Simulation summary

r2SCAN meta-GGA predicts that CsRu2As2 in I4/mmm has a lattice parameter a of 4.087 Å, a c lattice constant of 14.63 Å, a crystallographic density D_x of 6.589 g cm⁻³, an average nearest-neighbor distance ⟨d_NN⟩ of 2.679 Å and a mean As–neighbor distance (4 nearest neighbors) of 2.415 Å.
DFT (PBEsol) predicts that the neutral point defect v_Br (site 1 of 2) in Sc7NiBr12 in R-3 (simulation box of 40 atoms) (remark: doubtful: the moment doesn't fit the electron count, so bands are partly filled on this k-mesh) has a total spin moment m_s of the cell of 2.246 μB and a maximum atom-resolved spin moment of 0.436 μB.
r2SCAN meta-GGA predicts that the point defect Y_Ir in IrO2 in P4_2/mnm (1/8 substitution) has a DOS near E_F (about ±0.4 eV) of 0.512 states/eV per atom.
HSE06 hybrid DFT gives the point defect N_O (next to 1 Ti) in K2Ti2O5 in C2/m (1/20 substitution) a substitution energy E_sub of 5.58 eV.
HSE06 hybrid DFT gives V5Ga3 in I-4m2 a DOS near E_F (about ±0.2 eV) of 0.409 states/eV per atom.
HSE06 hybrid DFT gives the point defect Pb_In (site 2 of 3) in In3Al4As5Sb2 in Cm (1/9 substitution) a computed largest E_g near the Fermi energy of 0.318 eV and a computed HOMO-LUMO gap of 0.000 eV.
DFT (PBEsol) gives a (100)-oriented Ir4Pt5 surface in I4/mmm (4.1-Å-thick slab) a surface energy of 2.60 J m⁻².
SevenNet-l3i5 (machine-learned potential) gives the neutral point defect v_O in CeCuOS in P4/nmm (32-site supercell, all Δμ = 0 relative to the elemental phases) a defect formation energy of 6.12 eV.
PET-MAD-S 1.6 (machine-learned potential) predicts that V4Pt in R-3m has an incompressibility of 191 GPa.
SG4 predicts that La4NP2Sb in Cmcm (remark: doubtful: it includes the strain energy of another functional's geometry) has an E_form of -1.37 eV per atom.
vdW-DF-cx predicts that In4N2PAs in P1 has a DOS near E_F (about ±0.4 eV) of 0.142 states/eV per atom.
r2SCAN meta-GGA gives ordered In0.5GaAl0.5Se3 in C2/c (remark: doubtful: a label or description may not fit the structure that was computed) a lattice parameter a of 12.65 Å, a cell length b of 11.59 Å, a c lattice constant of 6.696 Å, a crystallographic density D_x of 5.235 g cm⁻³, an average nearest-neighbor distance ⟨d_NN⟩ of 2.452 Å and a conventional unit-cell parameter β of 102.5 degrees.
DFT-LDA predicts that the (10-11) surface of Ni2AuIn4 in R-3m (7.2 Å film) has a work function of 4.18 eV.
r2SCAN meta-GGA gives a (100)-oriented YScCr2O8 surface in I-4m2 (6.9-Å-thick slab) a total magnetic moment per atom of 0.17 μ_B/atom.
MS-PBEl gives ordered Ta0.5Nb0.5NiPt in Pmm2 (remark: doubtful: it includes the strain energy of another functional's geometry) a NbNiPt–TaNiPt mixing energy (Pmmn endmembers as reference) of 1.378 meV/atom.
DFT-LDA predicts that the neutral point defect v_Sc (14-fold site) in Sc3RuPt2 in P4/mmm (simulation box of 24 atoms) (remark: doubtful) has a DOS near E_F (about ±0.4 eV) of 0.400 states/eV per atom.
Experiment gives undoped Mg2SiO4 (forsterite, Pnma) a band gap of 8.4 eV (single crystal). HSEsol predicts that the point defect Pt_Mg (site 2 of 2) in Mg2SiO4 in P-3m1 (25% Pt doping) has a computed largest E_g near the Fermi energy of 2.656 eV, a computed HOMO-LUMO gap of 2.656 eV, a total spin moment m_s of the cell of 2 μB and a maximum atom-resolved spin moment of 1.343 μB.
HSE06 hybrid DFT predicts that a (010)-oriented Sr2Zn3O5 surface in Immm (8.4-Å-thick slab) has an electron affinity of 2.34 eV.
MS-B86bl gives the (010) surface of Zr8CN2 in C2/m (7.7 Å film) a DOS near E_F (about ±0.2 eV) of 0.824 states/eV per atom.
r2SCAN+rVV10 predicts that In2SnO5 in Cmcm has a conduction-band effective mass of 0.23 m_0.
EV93 gives the point defect Cd_Tl in RbTlI2 in R3m (1/7 substitution) a computed largest E_g near the Fermi energy of 1.601 eV and a computed HOMO-LUMO gap of 0.500 eV.
r2SCAN+rVV10 predicts that a (110)-oriented Mn4Co3Ni surface in P4/mmm (8.0-Å-thick slab) (remark: doubtful) has a degree of spin polarisation around E_F of 14.26 %.
PET-OMat-S+D3(BJ) (machine-learned potential) gives CdSiSb2 in I-42d a V/N of 30.0 Å³/atom.
HISS+SOC gives a (11-20)-oriented SrZnGa surface in P6_3/mmc (9.1-Å-thick slab) a work function of 3.45 eV.